First-principles data

The (001) surface of δ-Cr (10.7-Å-thick slab) was studied in r2SCAN meta-GGA, where its average nearest-neighbor distance equals 2.301 Å and its film thickness measured between the outermost atomic centers equals 8.898 Å.

Within HSE06 hybrid DFT, Na2AgI2Cl (space group Immm) (remark: doubtful: it includes the strain energy of another functional's geometry) is found to have an enthalpy of mixing ΔH_mix from the Immm end members Na2AgCl3 and Na2AgI3 of -0.059 meV per atom.